DFT results

We ran PBEsol on InGaScAlO6 (R3) and found that its energy of formation is -2.56 eV per atom.

We ran PBEsol on the (001) surface plane of tetragonal Pd4Se (P-42_1c) (11.3 Å film) and found that its density of states within about 0.2 eV of the Fermi level is 0.641 states/eV per atom.

We ran PBEsol on the (11-20) surface plane of rhombohedral CdHgSeTe (R3m) (6.7 Å film) and found that its ionization potential is 5.26 eV.

We ran PBE on the (100) surface plane of orthorhombic Ti4CN (Cmmm) (7.1 Å film) and found that its surface energy is 2.58 J/m².

Experiment gives MoN (phase not stated) a work function of 5.33 eV (capacitor top electrode material). When the (11-20) surface of MoN (P63/mmc) (4.3 Å film) is calculated with PBE, the work function is 4.05 eV.

We ran r2SCAN on the (010) surface of Ru2PtNi (Cm) (5.3 Å film) and found that its density of states within about 0.2 eV of the Fermi level is 1.461 states/eV per atom.

When a neutral Te vacancy (site 2 of 2) in W2SSeTe2 (P3m1) (24-atom cell, from the pure elements) is calculated with r2SCAN+rVV10, the defect formation energy is 1.97 eV.

We ran CHGNet 0.3.0 (machine-learned potential) on rhombohedral Cd2PI (R3m) and found that its volume is 34.5 Å³ per atom.

We ran r2SCAN on Mn incorporated on the Fe sublattice (site 1 of 4) in tetragonal Fe7Co4Ni3 (P4/mmm) (14.3% Mn) and found that its density of states within about 0.4 eV of the Fermi level is 0.602 states/eV per atom, its spin polarisation near the Fermi level is -55.88 %, its net spin moment of the cell is 31.3 μB and its largest spin moment on one atom is 3.517 μB.

When rhombohedral SbGaSe2Te (R3m) is calculated with PBE+D3(BJ), the density of states at the Fermi level is 0.146 states/eV per atom.

We ran PBEsol on trigonal Mg2CdZnO4 (P3m1) and found that its hole mass (harmonic mean over directions) is 1.063 m_e, its shear modulus (Hill average) is 34.41 GPa, its Young's modulus (Hill average) is 94.10 GPa, its elastic constant C11 is 163.9 GPa and its elastic constant C12 is 93.54 GPa.

We ran PBEsol on Bi incorporated on the S sublattice in rhombohedral AgInSSe (R3m) (1 in 7) (remark: doubtful) and found that its density of states within about 0.4 eV of the Fermi level is 0.302 states/eV per atom.